We ran DFT-r2SCAN on HfZr3N in Cm and found that its average QTAIM charge of Hf is -0.40 e, its average QTAIM charge of Zr is 0.78 e and its average QTAIM charge of N is -1.93 e.